Simulation summary

Within vdW-DF-C09, CaMg4Ge3 (#123) is found to have an electronic density of states near the Fermi level (within about 0.2 eV) of 0.192 states/eV per atom. TaB (#63) (applied [100]–[010] shear of +4.5%) was studied in rev-vdW-DF2, where its electronic density of states near the Fermi level (within about 0.2 eV) equals 0.210 states/eV per atom, its Fermi-surface average of vF equals 6.509 10⁵ m/s, its elastic strain energy equals 17.00 meV/atom and its σ_shear equals 10.79 GPa.